Calculated properties

## Si2N2O (Cmc21), Co on Si's site, charge 0, spin 5/2, about C1 symmetry, nucleus: N with 2 Si at 1.72 Å and 1 Co at 1.81 Å, 1.81 Å from the atom with the most spin
HSE06 results
integrated p spin density inside the atomic PAW sphere: 0.298 electrons

## the aqueous oxidation of the Si-H bond of SiH(OH)2-H by peracetic acid, 3 further explicit waters, etchant at 1 mol/L, multistep oxidation
r2SCAN-D4/SMD//B3LYP-D4 results
remark: this method missed its lab check
largest free energy barrier at 25 °C measured from the reactants or any preceding minimum: 54.9 kJ mol⁻¹
log10 of the Eyring rate constant per bond (s⁻¹) at 25 °C and 1 M etchant: 3.2

## amorphous indium gallium oxide with an atomic In:Ga ratio of 2:1, O atom (bonded to 2 In and 1 Ga; 3.68 Å from the defect) at interstitial H (charge +1; as a hydroxyl; nearest metals In at 2.4 Å, In at 2.4 Å, In at 3.0 Å, Ga at 3.1 Å and Ga at 3.1 Å)
HSE06 on r2SCAN geometries results
remark: such values missed their lab check; a learned potential made the glass
¹⁷O quadrupolar coupling constant C_Q: 3.46 MHz

## α-cristobalite SiO2(101) with a single-silanol density of 4.9 nm⁻², reaction O-WCl5* + NH3 → O-WCl4(NH2)* + HCl (co-reactant's ligand exchange; following O-H* + WCl6 → O-WCl5* + HCl; the grafted W is bonded to one O of the surface), simulation cell of area 1.63 nm²
transition-state theory on r2SCAN+rVV10 results
remark: this method missed its lab check on barriers
log10(k/s⁻¹) from the adsorbed state at 300 °C: 2.6
log10(k/s⁻¹) from the adsorbed state at 400 °C: 4.1

## zinc-blende GaAs (F-43m), Ga on As's site next to Ga on As's site, charge -1, spin 1/2, about C1 symmetry, nucleus: Ga with 3 As at 2.45 Å and 1 Ga at 2.55 Å, 2.55 Å from the atom with the most spin
PBEsol on HSE06 geometries results
remark: sensitive to the k-mesh
local spin population from Voronoi analysis: 0.121 electrons

## Ge(111) with a full layer of H, one on each top Ge atom, etch step (*Ge)GeI3 → *GeI + GeI2(g) (GeI2 leaving; once the site has reacted with 2 HI), cell area 1.25 nm²
RPBE//r2SCAN+rVV10 results
remark: not checked against measurements
reaction energy to the adsorbed products, before desorption: -0.07 eV

## (2×1)-reconstructed Si(100) carrying one F on every dimer atom, etch step (*Si)2(*SiF)SiF + HF(g) → (*Si)2SiF2 + *SiHF (HF breaking the Si-Si dimer bond), cell area 1.18 nm²
transition-state theory on HSE06-D3(BJ)//r2SCAN+rVV10 results
remark: r2SCAN+rVV10 missed its lab check on barriers
log10(k/s⁻¹) from the adsorbed state at 25 °C: -13.2
log10(k/s⁻¹) from the adsorbed state at 250 °C: -2.2
log10(k/s⁻¹) from the adsorbed state at 600 °C: 3.7

## intermediate of the gas-phase ligand exchange Al(C2H5)2(CH3) + Al(CH3)3 → Al(C2H5)(CH3)2 + Al(C2H5)(CH3)2, S = 0, new bonds formed and old bonds not yet broken
ωB97X-D3(BJ) results
Al-C distance (shorter bond that the reaction breaks): 2.13 Å
Al-C Mayer bond order (shorter bond that the reaction breaks): 0.57
Al-C distance (longer bond that the reaction breaks): 2.14 Å
Al-C Mayer bond order (longer bond that the reaction breaks): 0.56
Al–C distance for the shorter bond formed in the reaction: 2.13 angstrom
Mayer bond order (MBO) of the shorter Al–C bond made in the reaction: 0.62

## C-type Y2O3, Zr–O complex (Zr_Y–O_i), energetically preferred configuration in each charge state
DD-r2SCAN results
remark: not checked against measurements
V_rel (q = +1, E_F = VBM): 0.3 Å3
relaxation volume ΔV_rel of the +1 charge state, Fermi energy at the conduction band edge: 5.0 Å3
min. slope of formation energy vs. (001) biaxial tensile strain across orientational variants of the defect, q = +1, E_F = VBM: -46 meV/%
maximum dE_f/dε over defect orientations for biaxial tensile strain in the (001) plane, q = +1, E_F at the VBM: 32 meV/%
dE_f/dε for uniaxial stress ∥ [110] (ε > 0 in tension, q = +1, E_F = E_VBM, min. over orientations): -64 meV/%
max ∂E_form/∂ε for [110] uniaxial stress, tension positive, maximum taken over orientations, charge state q = +1, ε_F = VBM: 45 meV/%

## complex between the products HfH3Cl and HCl of the gas-phase HfH2Cl2 + H2 protolysis, S = 0
ωB97X-D3(BJ) results
H-Cl bond distance (bond that forms during the reaction): 1.29 angstrom
H-Cl Mayer bond order (bond formed by the reaction): 0.95

## the reaction Si3H8* → SiH3SiH2* + SiH3* on Si-terminated PtSi(011) (axes b < a < c) precovered with 5.1 F per nm², 1.58 nm² cell
rev-vdW-DF2 results
remark: this method missed its lab check on clean surfaces' barriers; the barrier may be too high, as the path starts above the reactants' lowest state; the surface itself rearranges; the layer rearranges into a higher form than its reference, and a lower one may exist; the clean surface was searched harder than the layer
transition-state energy relative to that on the clean surface, both referenced to the gas phase: 2.82 eV

## one additional Ca atom in an sp²-bonded amorphous BN network, 0 charge state, average over supercells
r2SCAN results
remark: the glass is a bond-switching model; the guest binds to a flaw of the glass in some cells
elastic strain energy of the glass network at the start of migration: 1.55 eV